{"formula": "a Si vacancy near the interface of SiO2 on 4H-SiC(11-20)", "case": "0.7 Å into the 4H-SiC from interface 1, at a site bonded to 3 C + 1 O", "xc": "r²SCAN", "remark": "one site in one model; one charge is only metastable; the same calculation in HSE06 missed its lab check", "ε(-2/-3) − E_VBM, 4H-SiC [eV]": 2.67}